According to r2SCAN0, Al$_{7}$AgF$_{24}$ (space group P$\bar{1}$) (remark: the magnetic order is undecided) has a magnetization M of 0.06 μ_B/atom.

According to PBEsol, NaTi3Ru3AlTe (space group I-4m2) has a magnetization M of 0.00 μ_B/atom.

According to r2SCAN+rVV10, Sr3GeO5 (space group R3m) has a magnetization M of 0.00 μ_B/atom.

At the r2SCAN+rVV10 level, Ag2TiTe3 (space group C2/m) shows a magnetization M of 0.00 μ_B/atom.

At the r²SCAN level, KB$_{6}$ (space group Pm$\bar{3}$m) shows a magnetization M of 0.00 μ_B/atom.

At the PBEsol level, WO$_{3}$ (space group P6/m) shows a magnetization M of 0.00 μ_B/atom.

At the r²SCAN level, Al$_{5}$Nb$_{2}$ZrMgSc (space group R$\bar{3}$m) shows a magnetization M of 0.00 μ_B/atom.

At the r²SCAN level, Ni$_{2}$BaP$_{4}$ (space group Fddd) shows a magnetization M of 0.00 μ_B/atom.